{"formula": "AlGa₂N₃", "sg": "Cmc2₁", "case": "(1 0 0) face, 14.2-Å-thick slab", "xc": "MACE-MPA-0 (machine-learned potential)", "E_surf [J/m2]": 1.60}
{"formula": "barium pentatitanate", "sg": "P2₁/c", "case": "neutral Ti-site vacancy (VTi) (site 3 of 5), 68-atom supercell", "xc": "DFT (LDA)", "total magnetization of the cell [μB]": 1.994, "largest atomic spin magnetic moment [μB]": 0.630}